Sc$_6$As$_2$Se$_3$S in C2 by AM05 (remark: doubtful: it includes the strain energy of another functional's geometry) -> ΔE$_{mix}$ vs. Immm Sc$_3$AsSe$_2$ and Immm Sc$_3$AsS$_2$ 0.449 meV/atom